SOGGA11 gives Tl3TaSe4 in I-43m a heat of formation of -0.64 eV/atom.

r²SCAN predicts that hexagonal Ba<sub>2</sub>Zn<sub>3</sub>Si in P-6m2 has a heat of formation of -0.32 eV/atom.

PET-OMAD-S (machine-learned potential) gives Ca2AgSi in Fm-3m a heat of formation of -0.36 eV/atom.

PET-OMAD-S (machine-learned potential) gives orthorhombic VAu in Pmma a heat of formation of -0.01 eV/atom.